Computed values

formula & symmetry & method & calculated band gap E_g [eV] \\
\hline
CaCu2F9 & P321 & HSE06 & 0.8 \\